1. K₃Ni₂O₄ [P2₁/m]: r2SCAN+U depth of the opposite-spin VBM below the overall VBM 0.04 eV, opposite-spin CBM relative to the overall CBM 0.60 eV
2. CeIrH₆ [R3̄m]: DFT-r2SCAN depth of the opposite-spin VBM below the overall VBM 1.48 eV, opposite-spin CBM relative to the overall CBM 0.64 eV
3. BaTmFe₄O₇ [P2₁]: r2SCAN+U depth of the opposite-spin VBM below the overall VBM 0.09 eV, opposite-spin CBM relative to the overall CBM 0.16 eV
4. PtRu₂(NH₃)₁₀Cl₁₀ [C2/m]: r2SCAN+rVV10 depth of the opposite-spin VBM below the overall VBM 0.40 eV, opposite-spin CBM relative to the overall CBM 0.00 eV
5. MnSn₂O₆ [P4₂/mnm]: r2SCAN+U depth of the opposite-spin VBM below the overall VBM 0.11 eV, opposite-spin CBM relative to the overall CBM 1.01 eV
6. Na3Ce5Cl18 [P-6]: r2SCAN+U depth of the opposite-spin VBM below the overall VBM 0.31 eV, opposite-spin CBM relative to the overall CBM 0.20 eV
7. Ce₃AsS₅Cl₂ [Cc]: DFT-r2SCAN depth of the opposite-spin VBM below the overall VBM 1.37 eV, opposite-spin CBM relative to the overall CBM 0.40 eV
8. BaCuB₂O₅ [C2]: DFT-r2SCAN depth of the opposite-spin VBM below the overall VBM 0.29 eV, opposite-spin CBM relative to the overall CBM 2.35 eV
9. K₅Ti₂F₁₂ [P1]: r2SCAN+U depth of the opposite-spin VBM below the overall VBM 4.60 eV, opposite-spin CBM relative to the overall CBM 0.01 eV
10. Y₂ZnCrO₆ [P1̄]: r2SCAN+U depth of the opposite-spin VBM below the overall VBM 0.28 eV, opposite-spin CBM relative to the overall CBM 1.57 eV
11. Ba(O₂)₂ [P2₁/c]: DFT-r2SCAN depth of the opposite-spin VBM below the overall VBM 0.50 eV, opposite-spin CBM relative to the overall CBM 3.93 eV
12. CeTiO₃Br [C2/m]: r2SCAN+U depth of the opposite-spin VBM below the overall VBM 2.57 eV, opposite-spin CBM relative to the overall CBM 0.03 eV